First-principles data

compound, symmetry, system, theory, remark, result
amorphous InGaZnO4 with 6.9 OH per nm², -, "band of the O-H stretch of hydrogen-bonded OH bonded to Ga and In (the lower in wavenumber of 2 such; one mode per cell) at the reacting site before the step O-H* + O-SiH2(NEt2)* → (O)2SiH2* + HNEt2 (earlier: SiH2(NEt2)2 binds at O-H and loses NEt2 as HNEt2), 1.2 nm² cell", rev-vdW-DF2, "such values missed their lab check in r2SCAN+rVV10; one small patch, and a learned potential made the glass", harmonic normal-mode frequency 3100 cm⁻¹
diamond (C), -, "B_C-C_i complex, charge 0, C1 but nearly Cs symmetry, local vibrational mode: the highest of 2, mainly a stretch of C-C", r2SCAN, -, mode frequency (harmonic) 2099 cm⁻¹; harmonic vibrational wavenumber after ¹²C → ¹³C isotopic substitution of the defect's C 2053 cm⁻¹; harmonic wavenumber for ¹²C → ¹³C substitution at a site 1.25 Å from the C atom of the defect 2070 cm⁻¹
diamond-cubic Ge, -, "Al_Ge-O_i complex, at the measured lattice, charge -1, Cs symmetry, local vibrational mode: the 2nd highest of 4", RPBE, -, harmonic frequency calculated in the 64-atom host supercell with one k-point 518 cm⁻¹
H-terminated Si(110) (apart from the reaction site), -, "loss peak (mostly the Ge-H stretch of GeH bonded to Ge and two Si) in the infrared difference spectrum (after less before, reacting groups only, field normal to the surface, 20 cm-1 line width) of the step CH3* + H* → CH4(g) (at two bonded surface atoms (Ge-CH3 and Ge-H)), A_cell = 1.3 nm²", r²SCAN+rVV10, the product may have lower forms, harmonic normal-mode frequency 2058 cm⁻¹
(101) surface of α-cristobalite SiO2 with 4.9 Q³ silanols/nm², -, "gain peak (mostly the O-H stretch of OH bonded to Hf; the lower in wavenumber of 2 such) in the infrared difference spectrum (after less before, reacting groups only, field normal to the surface, 20 cm-1 line width) of the step O-HfCl2(OH)* + H2O → O-HfCl(OH)2* + HCl (earlier: HfCl4 binds at O-H and loses Cl as HCl, then H2O replaces the grafted group's Cl with OH, releasing HCl), A_cell = 1.6 nm²", r²SCAN+rVV10, such values missed their lab check in r2SCAN+rVV10; the product may have lower forms, harmonic normal-mode frequency 3817 cm⁻¹
wurtzite AlN, P63mc, "interstitial N, charge 0, Cs symmetry, local vibrational mode: the only one, mainly a stretch of N-N", HSE06 at r²SCAN's lattice, -, mode frequency (harmonic) 1306 cm⁻¹
"hydroxylated monoclinic HfO2(-111), with 2.3 terminal OH and 2.3 bridging OH per nm²", -, "band of the bend of OH bonded to two Hf (the lower in wavenumber of 2 such; 2 modes per cell) at the reacting site after the step O-H* + MoF6 → O-MoF5* + HF, 1.3 nm² cell", r²SCAN+rVV10, "such values missed their lab check in r2SCAN+rVV10; other bonds also changed, which the equation doesn't show; the product may have lower forms", ω_harm (intensity-weighted mean) 847 cm⁻¹; harmonic frequency with H replaced by D 639 cm⁻¹
zinc-blende SeZn, No. 216, "Al_Zn-N_Se complex, charge 0, C3v symmetry, local vibrational mode: the 3rd highest of 4", RPBE at r²SCAN's lattice, -, harmonic frequency calculated in the 64-atom host supercell with one k-point 327 cm⁻¹